Computed values

crystal & symmetry & case & functional & theoretical band gap [eV] \\
\hline
BiSnGa & I4mm, tetragonal & +1% biaxial strain in the (100) plane, other dimensions held & HSE & 0.00 \\
PdPt3Te8 & R-3m, rhombohedral & - & HSE06+D3(BJ) & 0.00 \\